- reaction MoOCl$_4$* + H* → MoOCl$_3$* + HCl* on Si-terminated tetragonal MoSi$_2$(112): optB88-vdW//rev-vdW-DF2 (remark: this method puts whole depositions too far uphill; the surface itself rearranges) reaction energy (each species adsorbed separately) 0.52 eV
- surface reaction SiH$_3$CH$_3$_ads → SiH$_2$CH$_3$_ads + H_ads on NiSi(111), Ni/Si termination: RPBE//rev-vdW-DF2 (remark: not checked against measurements) reaction energy (each species adsorbed separately) -1.16 eV
- bond scission of adsorbed SiCl$_2$(CH$_3$)$_2$ that gives SiCl(CH$_3$)$_2$* and Cl* on tungsten (110): r²SCAN+rVV10//rev-vdW-DF2 (remark: not checked against measurements) reaction energy (each species adsorbed separately) -2.13 eV
- Si$_3$N$_4$ (amorphous, surface NH$_2$: 4.3 nm⁻², surface NH: 4.3 nm⁻²), etch step (*N)3SiF + HF(g) + NH3(g) → (*N)2SiF2 + *NH + NH3(g) (HF breaking the Si-N back bond, with NH3 as the proton's relay), at the Si atom initially bonded to one F (1.60 Å) and three N (1.73, 1.76, 1.78 Å), 1.73 Å bond cleaved, 1.16 nm² surface cell: r²SCAN+rVV10 (remark: not checked against measurements; its edge-sharing tetrahedra may be unusually reactive; one patch of a glass that a learned potential made; one site of one small amorphous model; other bonds change too; the surface is metastable, as it has a lower form) reaction energy (from the separated reactants to the separated products) -0.40 eV, reaction energy (from the separated reactants to the adsorbed products, before desorption) -0.87 eV
- bare TiN(100), reaction [C6H6N]* + Mo(C6H6)2 → [C6H6N]Mo(C6H6)* + C6H6 at a full inhibitor layer of aniline (bound by aniline → C6H6N* + ½ H2; 4.5 per nm²), less one molecule per cell,, 1.78 nm² cell: optB88-vdW//r²SCAN+rVV10 (remark: not checked against measurements; a structure isn't fully relaxed; other bonds change too) reaction energy (from the separated reactants to the separated products) 1.15 eV
- reaction Al(CH3)(Cp)* → Al(Cp)* + CH3* on Al/Sc-terminated Al3Sc(111): optB88-vdW//rev-vdW-DF2 (remark: this method puts whole depositions too far uphill) reaction energy (each species adsorbed separately) 0.04 eV
- O elimination from cyclo[C(CH$_2$CH$_3$)(O)CHCHCHCH]* to give (EtCp)* + O* on Ru(10$\bar{1}$5): RPBE//rev-vdW-DF2 (remark: not checked against measurements) reaction energy (each species adsorbed separately) -1.57 eV
- the reaction BHF* → BF* + H* on Ir(111): rev-vdW-DF2 (remark: not checked against measurements) reaction energy (each species adsorbed separately) -1.43 eV
- reaction Mo((CH3)3CN)2(C2H4)Cl* → Mo((CH3)3CN)2Cl* + C2H4* on Mo(110): rev-vdW-DF2 (remark: this method puts whole depositions too far uphill) reaction energy (each species adsorbed separately) -0.26 eV
- the reaction CoH* + H* → Co* + H2* on Co(0001): rev-vdW-DF2 (remark: this method puts whole depositions too far uphill) reaction energy (each species adsorbed separately) 0.51 eV
- Si0.5Ge0.5(100)-(2×1), with one H on each dimer atom, reaction Ge-H* + HfCl4 → Ge-HfCl3* + HCl, 1.22 nm² cell: optB88-vdW//r²SCAN+rVV10 (remark: not checked against measurements; one random arrangement of the alloy) reaction energy (from the separated reactants to the adsorbed products) 0.62 eV, reaction energy (from the separated reactants to the separated products) 1.01 eV, desorption energy of the gaseous product 0.40 eV
- reaction Cu(acac)* + H* → Cu* + Hacac* on Al-terminated θ-CuAl2(001), Hacac: acetylacetone (enol), acac: acetylacetonate: RPBE//rev-vdW-DF2 (remark: this method puts whole depositions too far uphill; the surface itself rearranges) reaction energy (each species adsorbed separately) 0.51 eV
- CH$_2$CH* → C$_2$H$_2$* + H* on the Si-terminated NbSi$_2$(10$\bar{1}$2) surface: RPBE//rev-vdW-DF2 (remark: not checked against measurements) reaction energy (each species adsorbed separately) -0.02 eV
- the reaction cyclo[CH(SiI2)CHCHCHCH]* → (Cp)* + SiI2* on Si-terminated MnP-type RhSi(011) (axes b < a < c): rev-vdW-DF2 (remark: not checked against measurements) reaction energy (each species adsorbed separately) 0.71 eV
- Si(001)-(2×1):H with one As atom in the nearest like top-layer position not directly bonded to the reaction site, which is itself not part of the H coverage, reaction Cl* + H* → HCl(g) (recombinative desorption) at neighbouring atoms of two dimers in one row (Si-Cl and Si-H), As not H-terminated, 2.36 nm² slab cell: RPBE//r²SCAN+rVV10 (remark: not checked against measurements) reaction energy (to the separated products) 2.74 eV, reaction energy (to the adsorbed products, before desorption) 2.71 eV, desorption energy of the gaseous product 0.03 eV
- Co(CO)$_3$(NO)* dissociation to Co(CO)$_3$* and NO* on Si-precovered, Si-terminated CoSi$_2$(111) (16.1 added atoms/nm²), lateral cell area: 1.12 nm²: r²SCAN+rVV10//rev-vdW-DF2 (remark: this method puts whole depositions too far uphill) reaction energy (each species adsorbed separately) 0.30 eV